Simulation summary

FSG (SiOF) with 7 at.% F (modeled as Si36F8O68), one NH3 molecule, at the saddle point of the hop through one cell's limiting aperture, a ring window of 8 Si and 8 O atoms, centered 2.28 Å from the closest atom of the undeformed glass, nearest contact H–O 2.07 Å by r2SCAN+rVV10 (remark: the glass is a bond-switching model) => net molecular charge (Bader) 0.04 e, length of the molecule's longest bond 1.021 Å, maximum displacement d_max of any glass atom 0.39 Å, E_strain (glass) 0.39 eV
glassy Al2SiO5, one triplet O2 molecule, at one cell's bottleneck, in a ring of 3 Al, 4 Si and 7 O atoms, centred 1.56 Å from the nearest atom of the undisturbed glass, closest contact O to O 2.28 Å, at the transition state by r2SCAN+rVV10 (remark: a learned potential made the glass; bonds of the glass change; the search can miss sites where the gas takes an electron or reacts) => net molecular charge (Bader) -0.08 e, molecular spin moment ratio μ_mol/μ_free 0.96, molecular bond length 1.228 Å, maximum displacement d_max of any glass atom 0.85 Å, E_strain (glass) 1.71 eV
glassy SiO2, one HCl molecule, static, min.-energy site, 1 cell, d(center–nearest atom) = 3.35 Å in pristine glass, min. contact d(H···O) = 2.17 Å by r2SCAN+rVV10 (remark: a learned potential made the glass) => net molecular charge (Bader) 0.01 e, molecular bond length 1.288 Å, maximum displacement d_max of any glass atom 0.06 Å, E_strain (glass) 0.02 eV
amorphous hydrogenated carbon (a-C:H) containing 36 at.% hydrogen (C96H54 model), one HF molecule, migration bottleneck of one amorphous cell, 17 C in the ring, nearest atom of the unperturbed glass 1.6 Å from the centre, shortest contact F···H = 1.91 Å, at the saddle point by r2SCAN+rVV10 (remark: the glass is a bond-switching model) => net molecular charge (Bader) -0.07 e, molecular bond length 0.954 Å, maximum displacement d_max of any glass atom 0.55 Å, E_strain (glass) 0.39 eV
a-SiN:H ([H] = 20 at.%, cell composition Si44N62H26), one HF molecule, static, min.-energy site, 1 cell, d(center–nearest atom) = 1.92 Å in pristine glass, min. contact d(H···N) = 1.45 Å by r2SCAN+rVV10 (remark: the glass is a bond-switching model; for the intact gas, which may also react with the glass) => net molecular charge (Bader) -0.13 e, molecular bond length 1.041 Å, maximum displacement d_max of any glass atom 0.38 Å, E_strain (glass) 0.18 eV
glassy AlN, one H2 molecule, static, min.-energy site, 1 cell, d(center–nearest atom) = 2.25 Å in pristine glass, min. contact d(H···N) = 2.01 Å by r2SCAN+rVV10 (remark: a learned potential made the glass; for the intact gas, which may also react with the glass) => net molecular charge (Bader) -0.08 e, molecular bond length 0.754 Å, maximum displacement d_max of any glass atom 0.08 Å, E_strain (glass) 0.05 eV
amorphous SiO_x network with stoichiometry x = 1.5 (represented by Si44O66), one H2 molecule, at the saddle point of the hop through one cell's limiting aperture, a ring window of 7 Si and 7 O atoms, centered 2.29 Å from the closest atom of the undeformed glass, nearest contact H–O 2.36 Å by r2SCAN+rVV10 (remark: the glass is a bond-switching model) => net molecular charge (Bader) 0.00 e, molecular bond length 0.737 Å, maximum displacement d_max of any glass atom 0.20 Å, E_strain (glass) 0.08 eV
Si-rich hydrogenated amorphous silicon nitride (a-SiN:H, 13 at.% H, Si52N56H16 supercell), one H2O molecule, at one cell's bottleneck, in a ring of 8 Si and 6 N atoms, centred 1.73 Å from the nearest atom of the undisturbed glass, closest contact H to H 1.19 Å, at the transition state by r2SCAN+rVV10 (remark: the glass is a bond-switching model; for the intact gas, which may also react with the glass) => net molecular charge (Bader) -0.25 e, length of the molecule's longest bond 1.030 Å, maximum displacement d_max of any glass atom 0.65 Å, E_strain (glass) 2.37 eV
organosilicate glass (SiCOH) with one methyl group to each Si (modelled as Si22C22O33H66), one HF molecule, at one cell's bottleneck, centred 1.32 Å from the nearest atom of the undisturbed glass, closest contact H to O 1.54 Å, at the transition state by r2SCAN+rVV10 (remark: the glass is a bond-switching model; a lower path may be missing) => net molecular charge (Bader) -0.06 e, molecular bond length 0.965 Å, maximum displacement d_max of any glass atom 1.12 Å, E_strain (glass) 0.33 eV
amorphous SiOCN with 11% H (modelled as Si40O40N18C10H14), one CO2 molecule, at one cell's lowest site, centred 2.93 Å from the nearest atom of the undisturbed glass, closest contact O to H 2.40 Å, at rest by r2SCAN+rVV10 (remark: the glass is a bond-switching model; for the intact gas, which may also react with the glass) => net molecular charge (Bader) -0.02 e, length of the molecule's longest bond 1.171 Å, maximum displacement d_max of any glass atom 0.07 Å, E_strain (glass) 0.01 eV
porous organosilicate glass (SiCOH) with two methyl groups to three Si (modelled as Si27C18O45H54), one triplet O2 molecule, at one cell's bottleneck, centred 2.62 Å from the nearest atom of the undisturbed glass, closest contact O to H 2.75 Å, at the transition state by r2SCAN+rVV10 (remark: the glass is a bond-switching model; the search can miss sites where the gas takes an electron or reacts; a lower path may be missing; the top is approximate, as no saddle converged) => net molecular charge (Bader) -0.01 e, molecular spin moment ratio μ_mol/μ_free 1, molecular bond length 1.225 Å, maximum displacement d_max of any glass atom 0.26 Å, E_strain (glass) 0.00 eV
amorphous SiBCN network in which 8% of the atoms are hydrogen (simulation cell Si28B24N54C8H10), one triplet O2 molecule, at one cell's bottleneck, in a ring of 5 Si, 4 B, 1 C and 8 N atoms, centred 1.67 Å from the nearest atom of the undisturbed glass, closest contact O to H 1.85 Å, at the transition state by r2SCAN+rVV10 (remark: the glass is a bond-switching model; the search can miss sites where the gas takes an electron or reacts; for the intact gas, which may also react with the glass; another electronic state may be lower) => net molecular charge (Bader) -0.17 e, molecular spin moment ratio μ_mol/μ_free 0.93, molecular bond length 1.245 Å, maximum displacement d_max of any glass atom 0.17 Å, E_strain (glass) 0.09 eV